Computed values

crystal	symmetry	functional	result
erbium sesquisulfide	No. 62	r²SCAN	one-dimensional rms displacement of Er atoms at 0 K 0.033 Å; one-dimensional rms displacement of S atoms at 0 K 0.049 Å
BaSr2CaTe4	No. 10	r²SCAN+rVV10	one-dimensional rms displacement of Ba atoms at 0 K 0.040 Å; one-dimensional rms displacement of Sr atoms at 0 K 0.046 Å; one-dimensional rms displacement of Ca atoms at 0 K 0.059 Å; one-dimensional rms displacement of Te atoms at 0 K 0.042 Å
Li3Y(BO3)2	No. 14	r²SCAN	one-dimensional rms displacement of Li atoms at 0 K 0.081 Å; one-dimensional rms displacement of Y atoms at 0 K 0.036 Å; one-dimensional rms displacement of B atoms at 0 K 0.053 Å; one-dimensional rms displacement of O atoms at 0 K 0.058 Å
TiV2Se4	No. 12	r²SCAN	one-dimensional rms displacement of Ti atoms at 0 K 0.046 Å; one-dimensional rms displacement of V atoms at 0 K 0.045 Å; one-dimensional rms displacement of Se atoms at 0 K 0.040 Å